Simulation summary

Q: What does DFT-r2SCAN give for HoCd3 (Cmcm)?
A: The 5d-projected electron count per Ho site in the occupied bands is 2.8, the holmium 5d band centre (filled states only, Fermi level at zero) is -1.69 eV, the 4d-projected electron count per Cd site in the occupied bands is 10 and the cadmium 4d band centre (filled states only, Fermi level at zero) is -9.12 eV.

Task: estimate the DFT-r2SCAN result for monoclinic BIrRh (P21/m).
Answer: 4d-projected electron count per Rh site in the occupied bands 8.1, rhodium 4d band centre (filled states only, Fermi level at zero) -3.10 eV, 5d-projected electron count per Ir site in the occupied bands 7.8, iridium 5d band centre (filled states only, Fermi level at zero) -3.72 eV, 2p-projected electron count per B site in the occupied bands 2.4 and boron 2p band centre (filled states only, Fermi level at zero) -5.09 eV

Task: estimate the DFT-r2SCAN result for Zr2IrSi2 (Immm).
Answer: 4d-projected electron count per Zr site in the occupied bands 3.2, zirconium 4d band centre (filled states only, Fermi level at zero) -2.32 eV, 5d-projected electron count per Ir site in the occupied bands 8.0, iridium 5d band centre (filled states only, Fermi level at zero) -3.63 eV, 3p-projected electron count per Si site in the occupied bands 2.9 and silicon 3p band centre (filled states only, Fermi level at zero) -4.02 eV

Task: estimate the r²SCAN+rVV10 result for triclinic C10H7ClN4O7 (P-1).
Answer: 2p-projected electron count per C site in the occupied bands 2.4, occupied C 2p band center relative to the valence band maximum -5.02 eV, 1s-projected electron count per H site in the occupied bands 0.6, occupied H 1s band center relative to the valence band maximum -5.30 eV, 2p-projected electron count per O site in the occupied bands 4.5 and occupied O 2p band center relative to the valence band maximum -3.28 eV

Q: What does DFT-r2SCAN give for orthorhombic B5Be2O11Y (Pna21)?
A: The 4d-projected electron count per Y site in the occupied bands is 1.0, the occupied Y 4d band center relative to the valence band maximum is -2.89 eV, the 2p-projected electron count per B site in the occupied bands is 1.1, the occupied B 2p band center relative to the valence band maximum is -4.84 eV, the 2p-projected electron count per O site in the occupied bands is 4.9 and the occupied O 2p band center relative to the valence band maximum is -2.99 eV.

Q: What does DFT-r2SCAN give for orthorhombic Ca4N2Te (Cmcm)?
A: The 2p-projected electron count per N site in the occupied bands is 4.9, the occupied N 2p band center relative to the valence band maximum is -0.66 eV, the 5s-projected electron count per Te site in the occupied bands is 1.8, the occupied Te 5s band center relative to the valence band maximum is -10.88 eV, the 5p-projected electron count per Te site in the occupied bands is 5.3 and the occupied Te 5p band center relative to the valence band maximum is -2.53 eV.

Task: estimate the DFT-r2SCAN result for monoclinic O6SrTi2Zn (C2/c).
Answer: 3d-projected electron count per Zn site in the occupied bands 9.9, occupied Zn 3d band center relative to the valence band maximum -4.19 eV, 3d-projected electron count per Ti site in the occupied bands 2.0, occupied Ti 3d band center relative to the valence band maximum -2.77 eV, 2p-projected electron count per O site in the occupied bands 5.0 and occupied O 2p band center relative to the valence band maximum -2.06 eV

Q: What does DFT-r2SCAN give for LaAu (Cmcm)?
A: The 5d-projected electron count per La site in the occupied bands is 2.2, the lanthanum 5d band centre (filled states only, Fermi level at zero) is -2.19 eV, the 4f-projected electron count per La site in the occupied bands is 0.2, the lanthanum 4f band centre (filled states only, Fermi level at zero) is -2.20 eV, the 5d-projected electron count per Au site in the occupied bands is 9.5 and the gold 5d band centre (filled states only, Fermi level at zero) is -5.01 eV.

Task: estimate the DFT-r2SCAN result for hexagonal Pd9Sc5Si7 (P-6).
Answer: 3d-projected electron count per Sc site in the occupied bands 1.9, scandium 3d band centre (filled states only, Fermi level at zero) -2.25 eV, 4d-projected electron count per Pd site in the occupied bands 9.2, palladium 4d band centre (filled states only, Fermi level at zero) -4.11 eV, 3p-projected electron count per Si site in the occupied bands 3.1 and silicon 3p band centre (filled states only, Fermi level at zero) -3.56 eV

Task: estimate the DFT-r2SCAN result for Hf5Fe4In (P4/mmm).
Answer: 5p-projected electron count per In site in the occupied bands 2.4 and indium 5p band centre (filled states only, Fermi level at zero) -3.19 eV

Q: What does r²SCAN+rVV10 give for rhombohedral AlCaCuSr (R3m)?
A: The 3d-projected electron count per Cu site in the occupied bands is 9.8, the copper 3d band centre (filled states only, Fermi level at zero) is -3.18 eV, the 3p-projected electron count per Al site in the occupied bands is 3.2 and the aluminum 3p band centre (filled states only, Fermi level at zero) is -1.74 eV.

Task: estimate the DFT-r2SCAN result for orthorhombic Hf2In3Zr3 (Immm).
Answer: 5d-projected electron count per Hf site in the occupied bands 3.0, hafnium 5d band centre (filled states only, Fermi level at zero) -1.48 eV, 4d-projected electron count per Zr site in the occupied bands 3.1, zirconium 4d band centre (filled states only, Fermi level at zero) -1.54 eV, 5s-projected electron count per In site in the occupied bands 1.1 and indium 5s band centre (filled states only, Fermi level at zero) -6.12 eV

Q: What does r²SCAN+rVV10 give for monoclinic AgF2O (C2)?
A: The 4d-projected electron count per Ag site in the occupied bands is 9.3, the occupied Ag 4d band center relative to the valence band maximum is -2.63 eV, the 2p-projected electron count per O site in the occupied bands is 3.7, the occupied O 2p band center relative to the valence band maximum is -4.59 eV, the 2p-projected electron count per F site in the occupied bands is 5.6 and the occupied F 2p band center relative to the valence band maximum is -3.45 eV.

Q: What does DFT-r2SCAN give for monoclinic Ga3Mg4Pd2 (C2/m)?
A: The 4d-projected electron count per Pd site in the occupied bands is 9.4, the palladium 4d band centre (filled states only, Fermi level at zero) is -3.83 eV, the 4s-projected electron count per Ga site in the occupied bands is 1.4, the gallium 4s band centre (filled states only, Fermi level at zero) is -6.56 eV, the 4p-projected electron count per Ga site in the occupied bands is 2.9 and the gallium 4p band centre (filled states only, Fermi level at zero) is -2.92 eV.

Q: What does DFT-r2SCAN give for orthorhombic GeRhTi (Pnma)?
A: The 4p-projected electron count per Ge site in the occupied bands is 3.1 and the germanium 4p band centre (filled states only, Fermi level at zero) is -3.75 eV.

Q: What does DFT-r2SCAN give for monoclinic Co2ZnZr8 (C2/m)?
A: The 4d-projected electron count per Zr site in the occupied bands is 3.2, the zirconium 4d band centre (filled states only, Fermi level at zero) is -1.79 eV, the 3d-projected electron count per Co site in the occupied bands is 7.9, the cobalt 3d band centre (filled states only, Fermi level at zero) is -1.98 eV, the 3d-projected electron count per Zn site in the occupied bands is 9.9 and the zinc 3d band centre (filled states only, Fermi level at zero) is -7.39 eV.

Task: estimate the DFT-r2SCAN result for tetragonal AlB2Mo2 (P4/mbm).
Answer: 4d-projected electron count per Mo site in the occupied bands 5.3, molybdenum 4d band centre (filled states only, Fermi level at zero) -2.91 eV, 3p-projected electron count per Al site in the occupied bands 1.8, aluminum 3p band centre (filled states only, Fermi level at zero) -4.72 eV, 2p-projected electron count per B site in the occupied bands 2.5 and boron 2p band centre (filled states only, Fermi level at zero) -4.42 eV

Q: What does r²SCAN+rVV10 give for monoclinic Ag2Pd3Te8 (C2/m)?
A: The 4d-projected electron count per Ag site in the occupied bands is 9.8, the silver 4d band centre (filled states only, Fermi level at zero) is -4.82 eV, the 4d-projected electron count per Pd site in the occupied bands is 9.1, the palladium 4d band centre (filled states only, Fermi level at zero) is -3.75 eV, the 5s-projected electron count per Te site in the occupied bands is 1.9 and the tellurium 5s band centre (filled states only, Fermi level at zero) is -11.70 eV.

Q: What does DFT-r2SCAN give for hexagonal Fe3GeNb2 (P63/mmc)?
A: The 4d-projected electron count per Nb site in the occupied bands is 4.4, the niobium 4d band centre (filled states only, Fermi level at zero) is -2.29 eV, the 3d-projected electron count per Fe site in the occupied bands is 6.7, the iron 3d band centre (filled states only, Fermi level at zero) is -2.73 eV, the 4s-projected electron count per Ge site in the occupied bands is 1.3 and the germanium 4s band centre (filled states only, Fermi level at zero) is -9.92 eV.

Task: estimate the DFT-r2SCAN result for hexagonal AgLuSi (P-62m).
Answer: 5d-projected electron count per Lu site in the occupied bands 2.3, lutetium 5d band centre (filled states only, Fermi level at zero) -2.99 eV, 4f-projected electron count per Lu site in the occupied bands 14, lutetium 4f band centre (filled states only, Fermi level at zero) -5.13 eV, 4d-projected electron count per Ag site in the occupied bands 9.7 and silver 4d band centre (filled states only, Fermi level at zero) -5.63 eV

Task: estimate the DFT-r2SCAN result for tetragonal Ag5GaZn (P4/mmm).
Answer: 4p-projected electron count per Ga site in the occupied bands 2.6 and gallium 4p band centre (filled states only, Fermi level at zero) -3.18 eV

Q: What does DFT-r2SCAN give for rhombohedral Co2Cr3Ga2 (R3m)?
A: The 4p-projected electron count per Ga site in the occupied bands is 2.5 and the gallium 4p band centre (filled states only, Fermi level at zero) is -3.80 eV.

Q: What does r²SCAN+rVV10 give for monoclinic CH4LaNaO7P2 (P21/c)?
A: The 5d-projected electron count per La site in the occupied bands is 1.1, the occupied La 5d band center relative to the valence band maximum is -3.13 eV, the 4f-projected electron count per La site in the occupied bands is 0.2, the occupied La 4f band center relative to the valence band maximum is -2.02 eV, the 1s-projected electron count per H site in the occupied bands is 0.5 and the occupied H 1s band center relative to the valence band maximum is -5.43 eV.

Q: What does r²SCAN+U give for BaLaBiCuO5 (P4mm)?
A: The 2p-projected electron count per O site in the occupied bands is 5.0 and the occupied O 2p band center relative to the valence band maximum is -2.73 eV.

Task: estimate the DFT-r2SCAN result for monoclinic AlGa3Zr3 (C2/m).
Answer: 3p-projected electron count per Al site in the occupied bands 2.1 and aluminum 3p band centre (filled states only, Fermi level at zero) -3.54 eV

Q: What does DFT-r2SCAN give for tetragonal BCaPd2Rh (P4/mmm)?
A: The 4d-projected electron count per Rh site in the occupied bands is 8.5, the rhodium 4d band centre (filled states only, Fermi level at zero) is -2.41 eV, the 4d-projected electron count per Pd site in the occupied bands is 9.3, the palladium 4d band centre (filled states only, Fermi level at zero) is -3.49 eV, the 2p-projected electron count per B site in the occupied bands is 2.5 and the boron 2p band centre (filled states only, Fermi level at zero) is -4.52 eV.

Task: estimate the r²SCAN+rVV10 result for tetragonal Bi2LaLi (P4/nmm).
Answer: 5d-projected electron count per La site in the occupied bands 2.1, 4f-projected electron count per La site in the occupied bands 0.2, lanthanum 4f band centre (filled states only, Fermi level at zero) -0.97 eV, 6s-projected electron count per Bi site in the occupied bands 1.7, bismuth 6s band centre (filled states only, Fermi level at zero) -10.30 eV and 6p-projected electron count per Bi site in the occupied bands 3.6

Q: What does DFT-r2SCAN give for trigonal Ag2Ge2ScY (P3m1)?
A: The 4d-projected electron count per Y site in the occupied bands is 2.1, the yttrium 4d band centre (filled states only, Fermi level at zero) is -2.95 eV, the 3d-projected electron count per Sc site in the occupied bands is 1.8, the scandium 3d band centre (filled states only, Fermi level at zero) is -2.49 eV, the 4d-projected electron count per Ag site in the occupied bands is 9.7 and the silver 4d band centre (filled states only, Fermi level at zero) is -5.91 eV.

Task: estimate the DFT-r2SCAN result for rhombohedral GaRu2Sc4Zn (R-3m).
Answer: 4s-projected electron count per Ga site in the occupied bands 1.2, gallium 4s band centre (filled states only, Fermi level at zero) -6.82 eV, 4p-projected electron count per Ga site in the occupied bands 2.7 and gallium 4p band centre (filled states only, Fermi level at zero) -2.40 eV

Q: What does r²SCAN+rVV10 give for orthorhombic C4H4Br4O4Pb3 (Pbcn)?
A: The 6s-projected electron count per Pb site in the occupied bands is 2.0, the occupied Pb 6s band center relative to the valence band maximum is -5.85 eV, the 6p-projected electron count per Pb site in the occupied bands is 1.0, the occupied Pb 6p band center relative to the valence band maximum is -2.48 eV, the 1s-projected electron count per H site in the occupied bands is 0.7 and the occupied H 1s band center relative to the valence band maximum is -5.07 eV.

Q: What does DFT-r2SCAN give for tetragonal tricadmium diphosphide?
A: The 4d-projected electron count per Cd site in the occupied bands is 10, the occupied Cd 4d band center relative to the valence band maximum is -8.80 eV, the 3p-projected electron count per P site in the occupied bands is 4.7 and the occupied P 3p band center relative to the valence band maximum is -2.50 eV.

Task: estimate the DFT-r2SCAN result for orthorhombic Bi3CaO7 (Pnma).
Answer: 6s-projected electron count per Bi site in the occupied bands 1.4, bismuth 6s band centre (filled states only, Fermi level at zero) -8.65 eV, 6p-projected electron count per Bi site in the occupied bands 1.2, bismuth 6p band centre (filled states only, Fermi level at zero) -4.02 eV, 2p-projected electron count per O site in the occupied bands 5.0 and oxygen 2p band centre (filled states only, Fermi level at zero) -2.56 eV